Simulation summary

* BaAu3Si (space group I4mm): r2SCAN E_form -0.6 eV atom⁻¹
* CdZnGe₂O₆ (space group C2/c), (001) slab, 5.3 Å thin film: r2SCAN average nearest-neighbor distance ⟨dNN⟩ 1.830 Å, film thickness measured between the outermost atomic centers 4.422 Å, shortest interatomic distance 1.695 Å
* Sr₃Au₂Sn₂ (space group C2/m), (001) slab, 7.6 Å thin film: HSE06 (remark: doubtful: it includes the strain energy of another functional's geometry) surface energy γ 0.7 J/m2
* Y₂Pt₃PdGe₄ (space group P-4m2), neutral V_Ge (site 3 of 3), 30-atom supercell, referenced to the pure elements: r2SCAN defect formation energy 2.2 eV
* BeCdSnSiP4 (space group I-4): LDA (remark: doubtful: it includes the strain energy of another functional's geometry) formation energy referenced to the I-4 phases of BeCdSn₂P₄ and BeCdSi₂P₄ 26.37 meV per atom
* CrIr₅ (space group Cmmm), Mn_Cr, site fraction 1/6: r2SCAN density of states within about 0.4 eV of the Fermi energy 0.778 states/eV per atom, spin polarization near the Fermi level 20.18 %, M_tot per cell 7.944 Bohr magnetons, maximum local spin moment 3.307 Bohr magnetons
* Sr₂Ir₂Si₅Ge (space group Amm2): PET-MAD-S 1.6 (machine-learned potential) bulk modulus 99 GPa
* Co₂Al₃ (space group R-3m), (10-11) slab, 9.4 Å thin film: r2SCAN surface energy γ 1.5 J/m2
* AuCu₃Sn₂Bi₂ (space group P3m1), neutral Au_Cu (next to 1 Au, 1 Cu and 6 Sn), 32 atoms per supercell: optB88-vdW density of states within about 0.4 eV of the Fermi energy 0.409 states/eV per atom
* Ti₃Sn (space group Pm-3m), Bi_Ti, site fraction 1/24: r2SCAN average distance from the impurity site to the 12 nearest atoms 3.005 Å, change in cell volume per atom 1.433 %
* Fe₂Si (space group P-3m1), Ga_Si, site fraction 1/12: HSE06 density of states within about 0.4 eV of the Fermi energy 0.374 states/eV per atom, spin polarization near the Fermi level -32.47 %, M_tot per cell 53.74 Bohr magnetons, maximum local spin moment 2.965 Bohr magnetons
* In₂AlGaSSe₃ (space group Pm): r2SCAN+D3(BJ) volume per atom 26 Å³ per atom
* Mg₃AuN (space group Pm-3m), neutral Au_Mg, 40-atom supercell, referenced to the pure elements: PET-OMat-S (machine-learned potential) defect formation energy 1.2 eV
* Pd4AgSn (space group C2/m), (100) surface, 8.4 Å film: r2SCAN average nearest-neighbor distance ⟨dNN⟩ 2.737 Å, film thickness measured between the outermost atomic centers 6.882 Å, shortest interatomic distance 2.725 Å
* TaWMoSe6 (space group Cm): rVV10 density of states within about 0.4 eV of the Fermi energy 0.398 states/eV per atom
* NbSe2ICl (space group P-1): HSE06+D3(BJ) theoretical width of the largest electronic gap close to EF 1.796 eV, theoretical energy of the lowest unoccupied state relative to the highest occupied state 1.796 eV
* Hf7NbIn4 (space group Cm): PBEsol (remark: doubtful: it relaxed to a cell whose proportions differ from the given one's by over 8%) theoretical band-gap energy 0.0 eV
* Y4FeGe8 (space group Pmm2), Si substituting for Ge (site 1 of 8), 1 in 16: r2SCAN (remark: doubtful: the cells may differ in a second way, such as a distortion that only some of them made, so their differences needn't come from the stated change) M_tot per cell 3.466 Bohr magnetons, maximum local spin moment 1.848 Bohr magnetons
* Bi₂Sb₂STe₅ (space group P2/m): PET-OMat-S+D3(BJ) (machine-learned potential) lowest optical phonon frequency at Γ (imaginary shown as negative) 38.12 1/cm
* SiSn (space group I2₁3), (001) slab, 14.3 Å layer with hydrogen surface passivation: SCAN+rVV10 density of states within about 0.2 eV of the Fermi energy 0.158 states/eV per atom
* InP, Ni_In, site fraction 1/16: optB88-vdW (remark: doubtful: the moment doesn't fit the electron count, so bands are partly filled on this k-mesh) theoretical width of the largest electronic gap close to EF 0.234 eV, theoretical energy of the lowest unoccupied state relative to the highest occupied state 0.000 eV [experimental value: undoped InP (sphalerite, F-43m): band gap 1.3 eV]
* CaPdO₃ (space group Cmcm): PBEsol bulk modulus 156 GPa
* Hf₂NbMoC₄ (space group R3m): r2SCAN+D3(BJ)+SOC density of states within about 0.2 eV of the Fermi energy 0.300 states/eV per atom
* HfZrCS (space group P63mc): r2SCAN density of states within about 0.4 eV of the Fermi energy 0.212 states/eV per atom